Computed values

Q: What does HSE06 give for an Au-on-Bi substitution (Au(Bi)) in rhombohedral Bi₂Se₃ (remark: spin-orbit coupling matters here, and is left out; less sure for a partly filled d or f shell; a charge may not be stable; this method missed its lab check)?
A: The transition level ε(2+/2-) measured from the VBM is 0.30 eV and the transition level ε(2+/2-) measured down from the CBM is 0.54 eV.